compound & symmetry & functional & V/N [Å³/atom] \\
\hline
BeSiAsP & I2$_{1}$2$_{1}$2$_{1}$, no. 24 & r2SCAN+rVV10 & 17.7 \\